Computed values

SrBiO2I (Cmcm) by HSE06 with spin-orbit coupling → minimum direct gap minus fundamental gap from HSE06 with spin-orbit coupling 0.18 eV, decrease in the HSE06 bandgap on including SOC 0.18 eV
CsLaS2 (P63/mmc) by HSE06 → computed Eg^dir 3.73 eV
monoclinic Cl6CrPd (P2/c) by PBEsol+DMFT at 600 K, paramagnetic → largest PM-state long-lived site magnetic moment along one axis calculated with DMFT 3.0 μ_B, paramagnetic DFT+DMFT gap 0.5 eV
vacancy-ordered double perovskite I6Rb2Te (P4/mnc) by r2SCAN+rVV10 → energy required to release solid I 0.28 eV per atom, mass of iodine liberated in step 1 relative to initial sample mass 47.9 %
Tl4SnTe3 (R-3m) by r2SCAN+rVV10 → bulk modulus 26 GPa
NaVF3 (Pnma) by r2SCAN+U → average volume per atom 12.2 Å^3/atom
hexagonal Ge3NiY2 (P6/mmm) by r²SCAN → mass per unit volume 6.42 g/cc, energy relative to the most stable decomposition products 3 meV/atom, energy of cohesion 4.91 eV per atom, electronic density of states at the Fermi level N(EF) 0.33 per eV per atom
matlockite-type BrFSr (P4/nmm) by AFQMC on cohesion (against r2SCAN) → auxiliary-field quantum Monte Carlo correction to the cohesive energy 0.00 eV per atom
tetragonal CrN2U2 (I4/mmm) by r²SCAN → computed band gap 0.00 eV
PrAu4Zn2 (I4/mmm) by r²SCAN (remark: 4f moments left out) → total magnetic moment per atom 0.00 μB per atom
KCr3O8 (C2/m) by r2SCAN+U → mass per unit volume 3.02 g/cc, energy relative to the most stable decomposition products -24 meV/atom
Ni3Ge(BO3)2(CO3)2 (R-3) by r²SCAN (remark: the magnetic order is undecided) → total magnetic moment per atom 0.10 μB per atom